Computed values

Within ωB97M-V//ωB97X-D3(BJ), gaseous InCl2(NCMe) (name: (acetonitrile)dichloroindium) (remark: not checked against measurements) is found to have a first adiabatic ionization energy of 6.63 eV. Within LC-ωPBE-D3(BJ)/SMD//B3LYP-D4, the aqueous cleavage of the Si-Si bond of SiH3-SiH3 (a cluster model of silicon) by HF with acetic acid (microsolvated by 3 additional H2O, c(preassociated etchant) = 1 mol/L, direct path without an adduct) (remark: this method missed its lab check) is found to have a Gibbs free energy barrier at 25 °C (largest rise from the reactants or any preceding minimum) of 118.7 kJ/mol and a lg(k/s⁻¹) per bond from Eyring theory at 25 °C and c(preassociated etchant) = 1 mol/L of -8.0. an isolated Pt⁰–Au⁰ atom pair (lowest electronic state found, head-on collision, vs. center-of-mass energy) was studied in scalar-relativistic Hartree-Fock (remark: not checked against measurements; lacks spin-orbit coupling, which matters here), where its apsis of the collision at 1 eV equals 2.158 Å, its apsis of the collision at 3 eV equals 2.026 Å, its apsis of the collision at 10 eV equals 1.810 Å, its apsis of the collision at 30 eV equals 1.568 Å and its apsis of the collision at 100 eV equals 1.281 Å. Within rev-vdW-DF2, the reaction SiC* → C* + Si* on Si-terminated tetragonal MoSi2(112) (remark: the surface itself rearranges) is found to have a C–Si distance in the transition state, breaking bond of 2.84 Å, an abs(ν_imag) at the TS, rigid slab of 142 cm⁻¹, a total net Bader charge of the adsorbed species in the TS geometry of -1.78 e and a zero-point energy correction to the forward activation energy of -0.03 eV. TaF₅ adsorbed on the N-terminated (10-11) surface of ε-TaN was studied in rev-vdW-DF2 (remark: this method missed its lab check on binding energies; some starts fell apart, so it may be short-lived), where its Gibbs adsorption energy within the harmonic approximation at 200 °C and 10 Pa equals -1.91 eV, its Gibbs adsorption energy within the harmonic approximation at 300 °C and 10 Pa equals -1.62 eV and its Gibbs adsorption energy within the harmonic approximation at 400 °C and 10 Pa equals -1.34 eV. Within PBEsol, the band of the antisymmetric N-H stretch of weakly hydrogen-bonded NH2 bonded to Hf and Si (one mode per cell) at the reacting site after the step N-HfCl3* + NH3 → N-HfCl2(NH2)* + HCl (earlier: HfCl4 binds at N-H and loses Cl as HCl) on β-Si3N4(0001) with 6.0 NH2 and 6.0 NH per nm² (1.5 nm² cell) (remark: the product may have lower forms) is found to have a mean bond length ⟨r⟩ of the stretching bonds of 1.023 Å. the reaction CH₂OH(a) → CHOH(a) + H(a) on RhSi(011) in the MnP structure with Si termination (axes b < a < c) was studied in r2SCAN+rVV10//rev-vdW-DF2 (remark: not checked against measurements), where its ΔE_rxn (species adsorbed separately) equals 0.36 eV. Within rev-vdW-DF2, Ag in place of one Ru atom 2.2 Å below the Ru/Si-terminated CsCl-type RuSi(110) surface (remark: this method missed its lab check on pure metals; reference state: run without spin, though it may be magnetic) is found to have a seg. energy (ref. like site at depth 4.2 Å, negative favors this site) of -0.65 eV. Sulfur incorporated on the nitrogen sublattice in orthorhombic silicon carbodiimide nitride (Si₂CN₄) (Aea2) (lattice site of multiplicity 8 and Wyckoff letter b, bonded to 1 C, bond lengths averaging 1.21 Å) was studied in r2SCAN, where its number of unpaired electrons in the +1 charge state equals 0.0, its number of unpaired electrons in the 0 charge state equals 1, its number of unpaired electrons in the -1 charge state equals 0.0 and its S site-projected magnetic moment inside the PAW augmentation sphere, defect charge 0 equals 0.12 μ_B. Within LAK on r2SCAN geometries, an In atom (neighbours O at 2.08, 2.22, 2.29, 2.38 and 2.39 Å; H at 1.79 Å; nearest metal Ga at 3.02 Å; 1.79 Å from the defect) at interstitial H (charge -1; as H on metal; nearest metals In at 1.8 Å, Ga at 2.1 Å, Ga at 2.6 Å, Ga at 2.8 Å and Ga at 2.8 Å) in amorphous InGaZnO₄ generated with a cooling rate of 3 K/ps (remark: such values missed their lab check, which had only other elements; a learned potential made the glass; usually not the lowest form at this charge; includes a lasting rearrangement of the glass) is found to have a nuclear quadrupole interaction constant C_Q(¹¹⁵In) of -394 MHz and an asymmetry parameter of the nuclear quadrupole interaction of 0.44. Within r2SCAN+rVV10, atomic Cl adsorbed on bare amorphous Al2O3 (coverage 0.90 per nm²) (remark: not checked against measurements; one small patch, and a learned potential made the glass) is found to have an adsorption energy E_ads (negative = exothermic) of -1.81 eV and an adsorption energy using one-half the total energy of free Cl₂ as the zero of -0.50 eV. Within CCSD(T)//ωB97X-D3(BJ), the gas-phase ion-pair formation e⁻ + GeBrI3 → GeI3⁺ + Br⁻ + e⁻ (remark: not checked against measurements) is found to have a thermochemical threshold at 0 K of 7.21 eV. Within LDA, a 5-layer stack of WS2 in AbA BcB CbC BaB AbA stacking (sites labeled bottom to top, uppercase for anions and lowercase for cations) (remark: not checked against measurements) is found to have an energy of the valence band top measured from the vacuum level above of -5.334 eV and a conduction band edge with respect to the vacuum level above the slab of -4.403 eV. Ba-doped polar orthorhombic ZrO₂ (Pca2₁) with Ba on 3.12% of cation sites and charge-compensating vacancies on 1.56% of O sites (Zr₃₁BaO₆₃ SQS (one configuration), (001) film, in-plane strain -2% biaxial, single domain, long axis labelled 1, polarization axis labelled 3 with its sense taken from the fluorite parent) was studied in r2SCAN+rVV10 (remark: not checked against measurements), where its elastic modulus C44 equals 89 GPa, its elastic modulus C55 equals 94 GPa and its elastic modulus C66 equals 131 GPa. the reaction WH2Cp2* + H* → WHCp2* + H2* on W(110) was studied in rev-vdW-DF2 (remark: this method missed its lab check; the barrier may be far too high, as the path may not begin at the reactant's lowest pose), where its ΔE‡ from the separately adsorbed reactants equals 5.50 eV. Ti(NMe2)4 adsorbed on bare CoSi2(111), ending in a Si-Co-Si trilayer (molecular adsorption, coverage 0.91 nm⁻²) was studied in vdW-DF2 (remark: not checked against measurements), where its adsorption energy E_ads (negative = exothermic) equals -0.76 eV.